DFT results

formula, space group, system, functional, remark, result
Ag2PbSnTe4, I-4, -0.8% biaxial strain in the (001) plane, PBEsol, -, strain energy per atom 0.388 meV/atom; average of the two in-plane principal stresses (tension taken as positive) -0.215 GPa
CdHg₅S₆, "Pm, monoclinic", -1.5% equibiaxial strain in (001), PBEsol, doubtful: it includes the strain energy of another functional's geometry, strain energy per atom -2.497 meV/atom